Formula  Case  Theory  Remark  Energy change on ligand uptake [eV]
AlF3 (amorphous)  reaction Al(py)* + pyridine(g) → Al(py)2* (py = pyridine) at a top Al atom (originally bonded to 5 F), 1.39 nm² supercell  HSE06-D3(BJ)//r2SCAN+rVV10  not checked against measurements; a state may be metastable; one site of one small amorphous model  -1.64